First-principles data

With r²SCAN+U, we obtain for manganese(II) hydrogen sulfate [P2$_{1}$/c, #14] a volume of 12.1 Å³ per atom.